Calculated properties

* hydroxylated (101) face of α-cristobalite SiO₂ with 4.9 OH nm⁻² present as single silanols, band of the rock of CH3 bonded to N (mixed with the antisymmetric N-C stretch of CH3 bonded to N; the 3rd highest in wavenumber of 3 such; 6 modes per cell) at the reacting site after the step O-H* + HfCp(NMe2)3 → O-Hf(NMe2)3* + CpH, 1.6 nm² cell: rev-vdW-DF2 (remark: such values missed their lab check in r2SCAN+rVV10; the product may have lower forms) harmonic band position averaged over modes with intensities as weights 1036 cm⁻¹